Computed values

Nb2Pt9Au (space group P4/mmm, no. 123), Ti_Nb, 1/8 substitution
functional: HSE06
remark: doubtful: it includes the strain energy of another functional's geometry
substitutional energy: -0.8 eV

HfPt3Se5Te3 (space group P3m1), S substituting for Te (site 2 of 3), 1 in 9
functional: PET-MAD-S 1.6 (machine-learned potential)
remark: doubtful: it includes the strain energy of another functional's geometry
substitutional energy: -1.3 eV

AuCuSn2 (space group P3m1), As substituting for Sn (site 4 of 8), 1 in 24
functional: PET-MAD-S 1.6 (machine-learned potential)
substitutional energy: 0.3 eV

zircon-type ScVO4 (space group I41/amd), Re substituting for Sc, 1 in 6
functional: r2SCAN+rVV10
substitutional energy: 8.8 eV

GeAs2Te4 (space group R-3m, no. 166), Sb_Ge, 1/4 substitution
functional: r2SCAN+rVV10
substitutional energy: 0.4 eV

Sr6S5Se (space group C2/m), Lu substituting for Sr (site 1 of 2), 1 in 24
functional: HSE06
remark: doubtful
substitutional energy: 1.1 eV

NbVP (space group P31m, no. 157), Mn_V, 1/9 substitution
functional: AM05
remark: doubtful: it includes the strain energy of another functional's geometry
substitutional energy: 0.2 eV

L12 TiPt3 (space group Pm-3m), Ir substituting for Ti, 1 in 8
functional: PET-OMat-S (machine-learned potential)
substitutional energy: 4.1 eV

TaSe3 (space group P21/m, no. 11), Sr_Ta (site 1 of 2), 1/12 substitution
functional: rMS-RPBEl
remark: doubtful: it includes the strain energy of another functional's geometry
substitutional energy: 0.7 eV

ordered In0.375Ga0.625Se0.5S0.5 (space group P3m1, no. 156), Bi_Se (site 4 of 4), 1/12 substitution
functional: r2SCAN+D3(BJ)
substitutional energy: 2.6 eV

Sr2MnS2F2 (space group P-4m2, no. 115), Fe_Mn, 1/4 substitution
functional: r2SCAN+rVV10
substitutional energy: 1.4 eV

MnFe4B2P (space group Fmmm, no. 69), Cr_Mn, 1/4 substitution
functional: PBEsol
substitutional energy: 0.4 eV

PdIn (space group Pm-3m), Na substituting for In, 1 in 16
functional: r2SCAN
remark: doubtful
substitutional energy: 0.4 eV

fcc PuH2, La_Pu, 1/8 substitution
functional: r2SCAN
remark: not the ground state
substitutional energy: -0.7 eV

TiAl3-type TaPd3, Ca_Pd (site 2 of 2), 1/27 substitution
functional: r2SCAN
substitutional energy: 2.5 eV

In3Te4 (space group R-3m, no. 166), Pb_In (site 1 of 2), 1/12 substitution
functional: HSE06+D3(BJ)
remark: doubtful: it includes the strain energy of another functional's geometry
substitutional energy: 0.2 eV